DFT results

the aqueous cleavage of the Si-P bond of SiH2(OH)-PH2 (a cluster model of phosphorus-doped silicon) by HF with H3O⁺, 3 further explicit waters, etchant at 1 mol/L, its parts already together, associative path / ωB97M-V/C-PCM//B3LYP-D4 (remark: this method missed its lab check) / Gibbs free energy of the reactant complex relative to the separated reactants at 25 °C: 28.5 kJ mol⁻¹ / G(TS1) − ΣG(isolated reactants) at 25 °C (Si–F bond formation and 2 H transfers): 56.0 kJ mol⁻¹ / Gibbs free energy of the first intermediate (adduct) relative to the separated reactants at 25 °C: 14.5 kJ mol⁻¹ / Gibbs free energy of the second transition state (H transfer) relative to the separated reactants at 25 °C: 38.0 kJ mol⁻¹ / Gibbs free energy of the second intermediate (adduct) relative to the separated reactants at 25 °C: -0.5 kJ mol⁻¹ / relative Gibbs energy of intermediate 3 (adduct, 25 °C, separated reactants = 0): -20.1 kJ mol⁻¹